DFT results

formula & method & remark & downhill hop rate across the step edge, per path, 400 °C [s⁻¹] \\
\hline
a single Al adatom at a B step (with a triangular microfacet), with Zn in every second site of its edge, of Al(111) & transition-state theory on PBEsol with r2SCAN+rVV10's prefactor & the same calculation in r2SCAN+rVV10 missed its lab check on barriers; the adatom is metastable, as it's lower once it enters or rearranges the surface; the added element's arrangement is assumed; only a scale, as the barrier is under 3 kT & 1.9e+11 \\